First-principles data

C2H4 adsorbed on fluorinated monoclinic ZrO2(-111), with 18.0 F per nm², coverage 0.75 per nm², intact
functional: r2SCAN+rVV10
remark: the surface is metastable, as it has a lower form
shortest adsorbate-surface C(ads)···Zr(surf) contact (non-bonded): 3.31 Å
largest change in carbon-carbon bond length on adsorption: 0.007 Å
largest C-H bond length change upon adsorption: 0.002 Å

the reaction Ir(acac)(CO)2* → Ir(acac)(CO)* + CO* on Ir(211) precovered with 2.2 B per nm², 1.82 nm² cell, acac: acetylacetonate
functional: optB88-vdW//rev-vdW-DF2
remark: the same calculation in rev-vdW-DF2 missed its lab check on clean surfaces' barriers
reaction barrier measured from the adsorbed reactant: 0.21 eV
energy of the activated complex relative to the reactant in the gas phase: -3.33 eV

amorphous multicomponent oxide with In, Ga and Zn cations in a mole ratio of 2:1:3, Zn atom (bonded to 4 O; 3.08 Å from the defect) at interstitial H (charge -1; as a hydroxyl; nearest metals Ga at 2.3 Å, Zn at 2.6 Å, Ga at 2.6 Å, In at 2.8 Å and In at 2.8 Å)
functional: DFT (r2SCAN)
remark: not checked against measurements; a learned potential made the glass; metals trap two of the electrons, and in HSE06 such forms are almost never as stable as charge +1; includes a lasting rearrangement of the glass; without the cell's charged background, about 0.2 eV higher per unit of positive charge; with the core hole its sign may differ
initial-state zinc 1s core-electron binding energy minus its mean value in the film without defects: -0.22 eV
Zn 1s BE shift (initial state only, same atom, defective minus pristine): -0.21 eV

pristine Ta(110), ordered monolayer of the carboxylic acid C7H6O2 (R-COOH → RCOO* + ½ H2, R = phenyl), 4.35 molecules per nm², 2 per cell
functional: optB88-vdW on rev-vdW-DF2 geometries
remark: not checked against measurements; a carboxylate has bent over, and binds through its carbon too
monolayer formation energy per molecule from the uncoated substrate and the vapor (negative values favorable): -3.75 eV

H-decorated V_Si near the Si3N4/Si(001) interface, 3.8 Å into the Si from interface 1
functional: DFT (r2SCAN)
remark: one site in one model; the defect moves or rebonds away from this site; includes a wider rearrangement of the stack; a broken-symmetry spin state; not checked against measurements
E_bind w.r.t. interstitial H lying 8.5 Å into the Si (ε_F = E_CBM of Si, positive if exothermic): 1.47 eV

silylated α-cristobalite SiO2(101) (OSiMe3 coverage 2.4 nm⁻², OH coverage 2.4 nm⁻²), band of the antisymmetric Si-O stretch of O bonded to two Si (one mode per cell) at the reacting site after the step O-H* + SiMe3(NMe2) → O-SiMe3* + HNMe2, 1.6 nm² cell
functional: DFT (PBEsol)
remark: one of several forms of this termination; the product may have lower forms
avg. bond length (stretching bonds): 1.633 Å

Ga_Hf point defect close to the interface of amorphous HfO2 on amorphous InGa3Zn2O8, 1.5 Å into the amorphous HfO2 from interface 2, at a site bonded to 6 O, Fermi level at the VBM of amorphous InGa3Zn2O8, against α-Ga and hcp Hf
functional: hybrid DFT (HSE06)
remark: one site in one model; a hybrid's energy for a metal is a doubtful reference; not checked against measurements
E_form(q = +1): 5.56 eV
E_form(q = -1): 8.23 eV

pristine W(110), C atom (bonded to 2 H and 2 C; C-C 1.51 to 1.52 Å) of intact adsorbed BuSH, coverage 0.88 per nm²
functional: PBEsol ΔSCF on r2SCAN+rVV10 geometries
remark: its lab check passed, but had no case like this; at best metastable, as a reacted form is lower
C 1s core-level binding energy (CLBE, Fermi-level reference, aligned to one measured peak): 284.90 eV

initially bare 4H-SiC(11-20) slab + 3.7 S nm⁻², 1.07 nm² cell
functional: r2SCAN+rVV10
average Bader charge, before surface modification, on surface C atoms that receive 1 added S: -2.76 e
q_C from Bader analysis, averaged over surface C with 1 bonded added S, after modification: -2.09 e
initial mean bond distance to back-bonded Si neighbours, intact bonds, for surface C that takes up 1 added S: 1.793 Å
post-modification average C–Si back-bond distance (unbroken bonds) at surface C sites with 1 added S: 1.916 Å

Mo2C (Pbcn), interstitial Zn
functional: DFT (r2SCAN)
remark: not checked against measurements
E_sol(Zn) vs. bulk Zn: 4.36 eV

beta-Si3N4 (P63/m), interstitial Ir, charge +2, spin 1/2, about Ci symmetry, nucleus: N with 3 Si at 1.75 to 1.76 Å and 1 Ir at 2.53 Å, 2.53 Å from the atom with the most spin, mean of 2 alike
functional: DD-PBE0 on HSE06 geometries
¹⁴N isotropic hyperfine coupling constant: 20.1 MHz
¹⁴N dipolar HFCC A_dip (A∥ = A_iso + 2A_dip): 6.45 MHz
C_Q(¹⁴N): -1.21 MHz
Voronoi spin population of the atom: 0.118 electrons

α-Al2O3 (R-3c), Ca on Al's site next to Zn on Al's site, in its lowest form at each charge
functional: DD-r2SCAN
remark: the supercell may bias an open shell's anisotropy; not checked against measurements
change in formation energy per unit tensile biaxial strain in the (001) plane for charge state -1 with the Fermi level at the valence band maximum: -616 meV/%
minimum ∂E_form/∂ε over orientations, uniaxial tension along [100] with lateral relaxation, charge state -1, Fermi level at E_v: -273 meV/%
maximum strain derivative of the defect formation energy over orientations, uniaxial tension along [100], charge state -1, Fermi level at the VBM: -179 meV/%

C (Fd-3m), Mo on C's site, charge 0, spin 1, about Td symmetry, nucleus: C with 4 C at 1.54 to 1.56 Å, 2.96 Å from the atom with the most spin, mean of 12 alike
functional: PBEsol on HSE06 geometries
isotropic ¹³C hyperfine coupling constant: 0.22 MHz
¹³C anisotropic hyperfine parameter b (A∥ = a + 2b): 0.66 MHz
Voronoi spin population of the atom: 0.004 electrons

non-crystalline La2Si2O7, reaction Si-O + HF → Si-F + H-O of one molecule with one Si-O bond, at one 1.63 Å bond picked for a low transition state, with the attacked Si bonded to 4 O, and the leaving O to 1 Si and 2 La at angles of 94° and 133° to the bond
functional: PBE0-D3(BJ) on r2SCAN+rVV10 geometries
remark: the same calculation in r2SCAN+rVV10 missed its lab check on reaction energies; a learned potential made the glass; other bonds change too; the search is unsure in glasses with a metal; the molecule splits at another bond first; the attacked bond doesn't fully break
energy of the product minus that of the free molecule plus the empty glass: -0.35 eV

splitting of surface-bound AlCl3 into surface-bound AlCl2 and Cl on the Al/Ir-terminated (110) face of IrAl already carrying 3.9 adsorbed aluminum atoms per square nanometer, 1.02 nm² cell
functional: harmonic transition-state theory on rev-vdW-DF2
remark: this method missed its lab check on clean surfaces' barriers; it may split as it lands; may be too fast, as any rise to the separated fragments isn't counted
log10(k_f/s⁻¹) at 200 °C: 6.0
log10(k_f/s⁻¹) at 300 °C: 7.2
log10(k_f/s⁻¹) at 400 °C: 8.0

a free-standing (101) film of 6 cation layers cut from tetragonal (P42/nmc) Hf0.5Zr0.5O2, indexed on a 3.6 × 3.6 × 5.2 Å cell, Hf and Zr in alternate planes, bare, doped with 1 Ba for Hf and 1 O vacancy per 45 Å² cell, dopants in the middle layers
functional: r2SCAN+rVV10
remark: not checked against measurements; includes the doped film's leaving its phase; the k-mesh can miss a band edge
ionisation potential referenced to the higher of the two faces' vacuum levels: 6.85 eV
ionisation potential referenced to the lower of the two faces' vacuum levels: 6.47 eV
higher-vacuum-level-side electron affinity: 2.79 eV
EA (lower-vacuum-level face): 2.40 eV
calculated bandgap (counting any surface states): 4.1 eV

perovskite SrZrO3 with 1 Mg for Zr and 1 O vacancy in 8 formula units, lowest arrangement found, stress-free, space group P1, pseudocubic axes a ≤ b ≤ c
functional: DFT (PBEsol)
remark: the same calculation in PBEsol on the r2SCAN+rVV10 structure missed its lab check
electronic dielectric constant along a: 4.47
ε^∞_bb: 4.49
optical permittivity ε_∞ along c: 4.48

(100) facet of LiF, ligand transfer F* + Hacac → acac* + HF, which hands acac to a top Li atom (originally bonded to 5 F), 1.18 nm² cell
functional: r2SCAN+rVV10
remark: not checked against measurements; includes a rearrangement after desorption; other bonds change too; the ligand ends on another atom
product desorption energy: -0.18 eV

magnesium oxide, sodium-for-magnesium substitution, charge 0, spin 1/2, about Cs symmetry
functional: PBEsol on HSE06 geometries
remark: HSE06, which gave the structure, may spread the hole too far; its structure isn't quite that of the measured centre
total spin population on the Mg atoms: -0.02 electrons
total spin population on the Na atoms: 0.00 electrons
total spin population on the O atoms: 1.02 electrons

monoclinic hafnium oxide, pair made of a niobium-for-hafnium substitution and a lutetium-for-hafnium substitution, charge -1, spin 1/2, about C1 symmetry, nucleus: O with 3 Hf at 2.11 to 2.27 Å and 1 Nb at 2.21 Å, 2.21 Å from the atom with the most spin
functional: DD-PBE0 on HSE06 geometries
¹⁷O Fermi contact term: 0.54 MHz
anisotropic part b of the ¹⁷O hyperfine interaction (A∥ = a_iso + 2b): -3.28 MHz
¹⁷O quadrupolar coupling constant C_Q: 1.10 MHz
Voronoi spin population of the atom: 0.029 electrons

Nb in place of one Si atom in the top plane of the Si-terminated NbSi2(10-12) surface
functional: BEEF-vdW on rescaled rev-vdW-DF2 geometries
remark: the same calculation in rev-vdW-DF2 missed its lab check on pure metals
E_sub (Nb replacing Si, solid Nb and Si as references): 1.75 eV
energy of the impurity at this site relative to the same kind of site 4.1 Å deep (negative means more stable here): -0.10 eV

reaction Rh(C2H4)2(acac)* → Rh(CH3C(O)CHC(CH2)O)(C2H4)2* + H* on Rh(111) precovered with 11.4 Al per nm², 1.57 nm² cell, acac: acetylacetonate
functional: rev-vdW-DF2
remark: this method missed its lab check on clean surfaces' barriers; the layer has a lower arrangement that the search missed; the barrier may be far too high, as the path may not begin at the reactant's lowest pose; the surface itself rearranges; the search may have missed a lower arrangement of the layer; the clean surface's value is doubtful; it binds differently on the clean surface
ΔE_TS relative to the clean surface (gas-phase reference for both): -0.63 eV

molybdenite (molybdenum disulfide) (P6_3/mmc), titanium-for-molybdenum substitution, net spin 0 μB at charge 0 and 1 μB at charge -1
functional: hybrid DFT (HSE06)
remark: such values missed their lab check
0 K emission peak width (FWHM) for capture of a CBM electron by the 0 charge state: 0.04 eV
photoluminescence linewidth at 0 K for recombination of a valence-band hole with the defect in charge state -1: 0.04 eV

gallium nitride, pair made of a tin-for-gallium substitution and a fluorine-for-nitrogen substitution, in its lowest form at each charge
functional: hybrid DFT (HSE06)
remark: the pair may not be bound; not checked against measurements
lowest principal value of the defect elastic dipole, q = +3, Fermi energy at the valence-band maximum (expansion positive): 10.2 eV
middle principal elastic dipole moment at charge +3, Fermi level at VBM (sign convention: positive expands the crystal): 22.9 eV
largest principal value of the elastic dipole tensor in charge state +3 with the Fermi level at the VBM (positive for lattice expansion): 22.9 eV

bond-breaking step CH3CH2OH* → CH3CH2O* + H* on chlorine-precovered molybdenum (110), 8.9 Cl nm⁻², 1.12 nm² cell
functional: harmonic transition-state theory on RPBE//rev-vdW-DF2
remark: the layer rearranges into a higher form than its reference, and a lower one may exist
base-10 logarithm of the per-site reverse rate constant in s⁻¹ at 300 °C and unit coverages: 5.3

Nb at the coincidence interface of Cu(111) with Ru(0001), substituting on the most compressed Cu site, one solute atom per 0.72 nm², matched at 13:12 surface cells, rotated by 16.1°, Ru strained by -2.7% and -2.7%
functional: DFT (r2SCAN)
remark: not checked against measurements; an idealized interface, with no sites tried inside the Ru
segregation energy relative to a substitutional site in bulk Cu (negative = favorable segregation): -0.18 eV

a single C adatom on Hf(0001)
functional: DFT (PBEsol)
remark: the same calculation in r2SCAN+rVV10 missed its lab check on barriers; the adatom is metastable, as it's lower once it enters or rearranges the surface; it may sink or react before it hops
activation energy for adatom hopping along the easiest direction: 0.910 eV

gaseous CoCl(OH), name: chloro(hydroxo)cobalt
functional: G0W0@ωB97X-D3(BJ)//ωB97X-D3(BJ)
remark: not checked against measurements
ionisation energy of occupied level 19, counted from the highest, degenerate levels grouped: 30.6 eV

MoSSe (Se-Mo-S upward) sliding atop MoSSe (S-Mo-Se upward) from AbA BcB to AbA CaC stacking, under a vertical pressure of 8 GPa, sites lettered from the bottom, anions in capitals
functional: optB86b-vdW
remark: not checked against measurements; sensitive to the choice of valence shells
potential energy barrier for sliding one layer over the other: 61.91 meV per unit cell
E_barrier/A for interlayer sliding: 6.872 meV/Å²
ideal interlayer shear strength: 1848 MPa

Ru(0001), with a quarter layer of O in hcp hollows (2×2), band of the bend of CH bonded to two C and Ru (the 3rd highest in wavenumber of 7 such; 2 modes per cell) at the reacting site after the step RuCp2 → Ru(C5H5)* + C5H5*, 1.0 nm² cell
functional: r2SCAN+rVV10
remark: such values missed their lab check in r2SCAN+rVV10; the product may have lower forms
minimum harmonic wavenumber among the band's modes: 1244 cm^-1
harmonic frequency ω of the band's highest-frequency mode: 1272 cm^-1

silicon, pair made of germanium at a substitutional site and gold at a substitutional site, charge +1, spin 1, about Cs symmetry, nucleus: Si with 4 Si at 2.34 to 2.36 Å, 3.88 Å from the atom with the most spin, mean of 2 alike
functional: DD-PBE0 on HSE06 geometries
remark: the ground state is unsure; the isotropic part lacks core polarization
isotropic part of the ²⁹Si hyperfine tensor: -4.60 MHz
anisotropic part b of the silicon-29 hyperfine interaction (where A∥ = a + 2b): -2.08 MHz

amorphous indium gallium oxide with an atomic In:Ga ratio of 1:2, Ga atom (bonded to 4 O at 1.82 to 1.96 Å), defect-free, quenched sample 6
functional: r2SCAN with semicore states
remark: such values missed their lab check; a learned potential made the glass; the sign means little, as η is near 1
⁷¹Ga quadrupole coupling C_Q (eQV_zz/h): 35.7 MHz